| Compound | Symmetry | Theory | ε(0) |
|---|---|---|---|
| CsBaF3 | Cmcm | DFT (r2SCAN) | 8.6 |